MACE-MPA-0 (machine-learned potential) gives Fe<sub>2</sub>GaGe (#225) a ν<sub>H</sub> of 0.316, a polycrystalline P-wave velocity of 4.994 km s⁻¹, a polycrystalline transverse sound velocity of 2.590 km s⁻¹ and a θ<sub>D</sub> from elastic constants of 376.4 K. DFT-PBEsol predicts that K4Ge4As2SbP (Cm) has a mean atomic volume of 27 Å³/atom.